Calculated properties

[DFT-LDA] ordered Na0.5Li0.5Ta0.5Nb0.5O3 [R3], 2 + 2 superlattice: ρ = 6.051 g/cm^3, average nearest-neighbor distance ⟨dNN⟩ = 1.963 angstrom, unit-cell edge length a = 5.275 angstrom, cell length c = 27.32 angstrom, mean interatomic distance between niobium and its 6 nearest neighbouring atoms = 1.977 angstrom, mean interatomic distance between tantalum and its 6 nearest neighbouring atoms = 1.980 angstrom
[GGA-PBEsol] Mn2AsP [P21/c], 2 + 2 superlattice: ρ = 7.191 g/cm^3, average nearest-neighbor distance ⟨dNN⟩ = 2.275 angstrom, unit-cell edge length a = 6.470 angstrom, b-axis length = 5.893 angstrom, cell length c = 5.227 angstrom, conventional unit-cell parameter β = 90.05 °
[GGA-PBEsol] ordered Mo0.5W0.5GeSi [Amm2], 1 + 1 superlattice: ρ = 9.444 g/cm^3, average nearest-neighbor distance ⟨dNN⟩ = 2.621 angstrom, unit-cell edge length a = 4.598 angstrom, b-axis length = 4.597 angstrom, cell length c = 8.006 angstrom, mean interatomic distance between molybdenum and its 10 nearest neighbouring atoms = 2.655 angstrom
[r²SCAN] Ti2W2CN [Imm2]: ρ = 10.86 g/cm^3, average nearest-neighbor distance ⟨dNN⟩ = 2.055 angstrom, unit-cell edge length a = 4.187 angstrom, b-axis length = 4.291 angstrom, cell length c = 8.333 angstrom, mean interatomic distance between tungsten and its 3 nearest neighbouring atoms = 2.101 angstrom
[DFT-LDA] InYN2 [R-3m]: ρ = 7.383 g/cm^3, average nearest-neighbor distance ⟨dNN⟩ = 2.351 angstrom, unit-cell edge length a = 3.380 angstrom, cell length c = 15.80 angstrom, mean interatomic distance between indium and its 6 nearest neighbouring atoms = 2.349 angstrom
[GGA-PBE] ordered Hf0.5Zr0.5MoN2 [P-6m2], 2 + 2 superlattice: ρ = 9.654 g/cm^3, average nearest-neighbor distance ⟨dNN⟩ = 2.210 angstrom, unit-cell edge length a = 2.964 angstrom, cell length c = 23.40 angstrom, mean interatomic distance between hafnium and its 6 nearest neighbouring atoms = 2.317 angstrom, mean interatomic distance between zirconium and its 6 nearest neighbouring atoms = 2.358 angstrom
[GGA-PBE] InGaAlAs2Sb [Pmm2], 1 + 1 superlattice: ρ = 4.825 g/cm^3, average nearest-neighbor distance ⟨dNN⟩ = 2.576 angstrom, unit-cell edge length a = 4.264 angstrom, b-axis length = 4.289 angstrom, cell length c = 18.18 angstrom, mean interatomic distance between gallium and its 4 nearest neighbouring atoms = 2.572 angstrom
[GGA-PBEsol] ordered In0.5Al0.5Sb0.5As0.5 [R3m]: ρ = 4.899 g/cm^3, average nearest-neighbor distance ⟨dNN⟩ = 2.556 angstrom, unit-cell edge length a = 4.338 angstrom, cell length c = 21.12 angstrom, mean interatomic distance between aluminum and its 4 nearest neighbouring atoms = 2.608 angstrom
[GGA-PBEsol] bcc Fe: ρ = 8.552 g/cm^3, average nearest-neighbor distance ⟨dNN⟩ = 2.415 angstrom, unit-cell edge length a = 2.789 angstrom, mean interatomic distance between iron and its 8 nearest neighbouring atoms = 2.415 angstrom [experiment: density 7.874 g/cm³ (at STP), a = 2.932 Å (bcc, high-temperature, above 1394 C)]
[GGA-PBEsol] ZnHgSiSe2S2 [C2], 1 + 1 superlattice: ρ = 5.370 g/cm^3, average nearest-neighbor distance ⟨dNN⟩ = 2.287 angstrom, unit-cell edge length a = 7.447 angstrom, b-axis length = 11.34 angstrom, cell length c = 5.296 angstrom, conventional unit-cell parameter β = 134.4 °
[GGA-PBE] La2Pt4AlGeSi2 [P21/m], 2 + 2 superlattice: ρ = 10.52 g/cm^3, average nearest-neighbor distance ⟨dNN⟩ = 2.646 angstrom, unit-cell edge length a = 8.744 angstrom, b-axis length = 4.364 angstrom, cell length c = 10.04 angstrom, conventional unit-cell parameter β = 90.08 °
[GGA-PBE] BaCaAl4Pb2Si2 [P3m1], 2 + 2 superlattice: ρ = 4.782 g/cm^3, average nearest-neighbor distance ⟨dNN⟩ = 2.730 angstrom, unit-cell edge length a = 4.397 angstrom, cell length c = 31.35 angstrom, mean interatomic distance between calcium and its 9 nearest neighbouring atoms = 3.287 angstrom, mean interatomic distance between barium and its 9 nearest neighbouring atoms = 3.551 angstrom